Computed values

Nb₂TaTi (P4/mmm, no. 123) by r2SCAN → N(E_F) with SOC 1.62 per eV per atom, cohesive energy including spin-orbit coupling 6.17 eV/atom